First-principles data

formula  symmetry  case  functional  remark  formation enthalpy [eV]
orthorhombic CdS3Zn2  Imm2, no. 44  neutral S vacancy (next to 1 Cd and 3 Zn), supercell size: 30 atoms, reference: pure elements  r2SCAN meta-GGA  -  3.68
ScWF6  Fm-3m  neutral W vacancy, 32-atom cell, from the pure elements  r2SCAN meta-GGA  -  -1.05
triclinic C6Hf2MoTa5  P1, no. 1  neutral Ta vacancy (site 4 of 5), supercell size: 28 atoms, reference: pure elements  MS-B86bl  doubtful: it includes the strain energy of another functional's geometry  5.08
cubic Cs2F6NaW  Fm-3m, no. 225  neutral F vacancy, supercell size: 30 atoms, reference: pure elements  r²SCAN+D3(BJ)  -  5.70